Formula & Space group & System & Functional & Remark & Result \\
\hline
WReTe4 & P-6m2 & - & DFT (LDA) & doubtful: it includes the strain energy of another functional's geometry & ΔH_f 0.07 eV atom⁻¹ \\
Ni3Pd & Cmmm & - & EAM (force field) & - & lowest optical-branch frequency at the BZ center (negative for an imaginary mode) -69.03 cm^-1 \\
GeO2Sn & Pmc21 & - & rev-vdW-DF2 & - & V/N 17.4 Å3/atom \\
MoB2 (molybdenum boride) & P63/mmc & [1-100] axis strained uniaxially by +2.25% & DFT-r2SCAN & - & mean strain normal to the load axis -0.391 % \\
AuAgZn2 & Fm-3m & on the lattice of AuCuZn2 & DFT-PBE & - & mean nearest-neighbor separation 2.669 angstrom; mean Ag-site bond distance (CN = 8) 2.669 angstrom \\
stannite-type CdCu2SnTe4 & - & (001)-plane biaxial strain: +2.4% & PET-OMAD-S (machine-learned potential) & - & V/N 30.0 Å3/atom \\
PtPdAu6 & P4/mmm & -1.2% biaxial strain in the (001) plane & DFT-PBE & - & V/N 17.2 Å3/atom \\
Hg3S2Se & I-4m2 & fixed Cd3S2Se cell & PET-OMat-S (machine-learned potential) & - & c44 22.75 GPa; Poisson's ratio (Voigt–Reuss–Hill average) 0.371; polycrystalline longitudinal sound velocity 3.126 km s⁻¹; polycrystalline shear wave velocity 1.415 km s⁻¹; Debye temperature derived from elastic moduli 157.6 K \\